Computed values

[PBEsol ΔSCF on r²SCAN+rVV10 geometries] a-Al2O3 with OH coverage of 7.2 nm⁻², surface Al atom (bonded to 5 O; 1.4 Å below the surface's top heavy atom) (remark: one small patch, and a learned potential made the glass; the surface is metastable, as it has a lower form; its calibration, in a metal, may not carry over): core-level Al 2p3/2 binding energy (from the vacuum level, calibrated to one measured line) = 79.15 eV